First-principles data

- amorphous Se50Te39Ge11: r2SCAN with HSE06's shift (remark: a learned potential made the glass) refractive index at 1550 nm 3.683
- amorphous Si64La36 oxynitride with 20% N: r2SCAN (remark: a learned potential made the glass) form. energy -2.819 eV atom⁻¹
- amorphous B2O3-SiO2 (molar ratio 51.5:48.5): r2SCAN with HSE06's shift (remark: a learned potential made the glass) calculated band gap energy by the Tauc method 8.19 eV, refractive index at 633 nm 1.456
- amorphous Al2O3-La2O3-Ta2O5-SiO2 (molar ratio 52.8:18.9:17:11.3): HSE06 (remark: a learned potential made the glass) calculated bandgap energy with band tails included 5.36 eV
- amorphous SiO2-SrO (molar ratio 74:26): r2SCAN (remark: a learned potential made the glass) form. energy -3.018 eV atom⁻¹
- amorphous Te53Ge38Sb9: r2SCAN with HSE06's shift (remark: a learned potential made the glass) refractive index at 1550 nm 4.865
- amorphous Ge25Sb20Se55: r2SCAN with HSE06's shift (remark: a learned potential made the glass; this method failed a lab check: Tauc gap, between like materials) calculated band gap energy by the Tauc method 0.978 eV
- amorphous S50Ge28Te22: r2SCAN with HSE06's shift (remark: a learned potential made the glass) refractive index at 1550 nm 2.494